tungsten silicide, [1-11]-oriented step edge on the (110) face, C11b structure, unreconstructed, one layer high, from the vicinal (2 1 -1) surface with terraces 5.9 Å wide, lowest-energy edge termination in PBEsol at midway chemical potentials, whose least coordinated atom is Si with 5 neighbours, stoichiometric / r2SCAN+rVV10 on rescaled PBEsol geometries (remark: such dipoles came out smaller than the few measured ones) / step dipole moment per period (positive if it lowers the work function): -0.269 D
molybdenum [Im-3m], [001]-oriented step edge on the (110) face, unreconstructed, monatomic step, from vicinal (210), terrace width 6.6 Å / LDA on rescaled PBEsol geometries (remark: such dipoles came out smaller than the few measured ones) / step dipole moment per period (positive if it lowers the work function): 0.265 D
nickel monoaluminide [Pm-3m], [001]-oriented step edge on the (110) face, unreconstructed single-layer step, vicinal (210) surface, terrace width 6.1 Å, most stable edge termination in PBEsol at mid-range chemical potentials, lowest-coordinated atom 8-fold Al, excess of 0.5 Al atoms per period relative to bulk plus terraces / LDA on rescaled PBEsol geometries (remark: such dipoles came out smaller than the few measured ones) / step dipole moment per period (positive if it lowers the work function): 0.228 D
Ti [P63/mmc], open step along [1-100] on the (0001) surface, unreconstructed, one layer high, from the vicinal (11-24) surface with terraces 2.9 Å wide, mean of two alternating steps / DFT-PBEsol (remark: such dipoles came out smaller than the few measured ones) / step dipole moment per period (positive if it lowers the work function): 0.587 D
elemental rhodium [Fm-3m], [010]-oriented step edge on the (100) face, unreconstructed, monatomic step, from vicinal (401), terrace width 7.5 Å / DFT-PBEsol (remark: such dipoles came out smaller than the few measured ones) / step dipole moment per period (positive if it lowers the work function): 0.228 D
TiN [Fm-3m], B step (close-packed, with a triangular microfacet) on the N-ended (111) surface, unreconstructed, one layer high, from the vicinal (553) surface with terraces 11.2 Å wide, lowest-energy edge termination in PBEsol at midway chemical potentials, whose least coordinated atom is N with 3 neighbours, with 0.67 fewer N atoms per period than the crystal and its terraces would have / DFT-PBEsol (remark: such dipoles came out smaller than the few measured ones) / step dipole moment per period (positive if it lowers the work function): 1.547 D
iridium [Fm-3m], [011]-oriented step edge on the (100) face, unreconstructed, monatomic step, from vicinal (5 -1 1), terrace width 6.8 Å / r2SCAN+rVV10 on rescaled PBEsol geometries (remark: such dipoles came out smaller than the few measured ones) / step dipole moment per period (positive if it lowers the work function): 0.126 D
NiSi2, A step (close-packed, with a square microfacet) on the (111) surface, fluorite structure, unreconstructed, terrace ending in a whole Si-Ni-Si layer, one layer high, from the vicinal (113) surface with terraces 5.5 Å wide, third lowest-energy edge termination in PBEsol at midway chemical potentials, whose least coordinated atom is Ni with 4 neighbours, with 1 fewer Si atom per period than the crystal and its terraces would have / LDA on rescaled PBEsol geometries (remark: such dipoles came out smaller than the few measured ones) / step dipole moment per period (positive if it lowers the work function): 0.020 D